Simulation summary

## Sc3InN4 (C2/m), C2/m order with 42% unlike pairs
RPBE results
remark: doubtful: it includes the strain energy of another functional's geometry
E − E(C2/m order, 46% unlike pairs): -7.449 meV atom⁻¹